1. WGeSi in I4mm, (110) surface, 9.2 Å film: PET-OMat-S (machine-learned potential) surface energy 1.71 J m⁻²
2. (11-20)-oriented CSi₃ surface in P3m1, 5.0 Å thick film: Tersoff (force field) surface energy 1.07 J m⁻²